otherwise H-terminated Si(110), gain peak (mostly the symmetric C-H stretch of CH3 bonded to Si) in the infrared difference spectrum (after less before, reacting groups only, field normal to the surface, 20 cm-1 line width) of the step SiH3CH3(g) → SiH2CH3* + H* (at two bonded surface atoms (bare Ge and bare Ge)), 1.3 nm² surface cell; r2SCAN+rVV10 (remark: not checked against measurements; the product may have lower forms); IR intensity gained per cell (single-line equivalent at equal height) 1.8 km/mol
α-cristobalite SiO2(101) with 4.9 single silanols per nm², gain peak (mostly the O-H stretch of weakly hydrogen-bonded OH bonded to Si) in the infrared difference spectrum (after less before, reacting groups only, field normal to the surface, 20 cm-1 line width) of the step O-HfBr3* + H → O-HfBr2* + HBr (earlier: HfBr4 binds at O-H and loses Br as HBr), 1.6 nm² cell; r2SCAN+rVV10 (remark: not checked against measurements; the product may have lower forms); IR intensity gained per cell (single-line equivalent at equal height) 130 km/mol
hydroxylated monoclinic HfO2(-111), with 2.3 terminal OH and 2.3 bridging OH per nm², gain peak (mostly the C-C stretch of CH bonded to two C and Ru) in the infrared difference spectrum (after less before, reacting groups only, field normal to the surface, 20 cm-1 line width) of the step O-H* + Ru(EtCp)(dmpd) → O-Ru(EtCp)* + Hdmpd (dmpd = 2,4-dimethylpentadienyl), 1.3 nm² cell; r2SCAN+rVV10 (remark: not checked against measurements; the product may have lower forms); IR intensity gained per cell (single-line equivalent at equal height) 1.2 km/mol
clean Si0.25Ge0.75(001)-2×1, gain peak (mostly the Si-H stretch of SiH bonded to two Ge and Si) in the infrared difference spectrum (after less before, reacting groups only, field normal to the surface, 20 cm-1 line width) of the step BH3(g) → BH2* + H* (at the two atoms of one dimer (bare Si and bare Si)), 2.5 nm² surface cell; r2SCAN+rVV10 (remark: not checked against measurements; the product may have lower forms); IR intensity gained per cell (single-line equivalent at equal height) 8.3 km/mol